DFT results

LuLaB12 [No. 225] by PBEsol -> formation energy -0.41 eV per atom
Ge5C3 [No. 215] by PBEsol -> mean atomic volume 14.3 Å³/atom
3R-MoSSe [R3m], sheet, 5 layers by MACE-MPA-0+D3(BJ) (machine-learned potential) -> energy of cleavage 0.58 J m-2
HfNI (hafnium nitride iodide) [No. 166], 2D sheet, 1 layer by PBE+D3(BJ) -> formation energy -1.60 eV per atom
HfIrSi2 [Pmn21], (100) surface, 8.1 Å film by PBEsol (remark: doubtful: it includes the strain energy of another functional's geometry) -> E_surf 1.71 J m-2
GeP, sheet by r2SCAN -> lattice parameter a 3.620 Å, b lattice parameter 21.22 Å, mean nearest-neighbour distance 2.339 Å, thickness between the outermost atoms 4.892 Å, mean interatomic distance between germanium and its 4 nearest neighbouring atoms 2.373 Å
LiH [Fm-3m], Ni substituting for Li, 12.5% Ni by rSCAN -> M_tot per cell 0.999 Bohr magnetons, maximum site-projected spin moment 0.725 Bohr magnetons
pyrite-type CdS2 (001), 9.4 Å film by PBE -> conduction band minimum below the vacuum level 3.93 eV
FeB-type lanthanum monosilicide (001), 5.9 Å film by LDA -> work function 3.13 eV
Zn2Cd2TeSe3 [No. 160] by LDA (remark: doubtful) -> VRH shear modulus G 12.90 GPa, VRH Young's modulus 36.01 GPa, c11 72.73 GPa, c12 55.33 GPa, c13 39.78 GPa, c33 102.6 GPa
Ga5CoY [No. 123], Zr-on-Y substitution (Zr(Y)), 1 in 4 by WC -> DOS near EF (about ±0.4 eV) 0.347 states/eV per atom
Sn2Si4CGe5 [No. 1], neutral Ge self-interstitial (Ge(i)), 24-atom cell, from the pure elements by LDA (remark: doubtful: it includes the strain energy of another functional's geometry) -> formation enthalpy 2.27 eV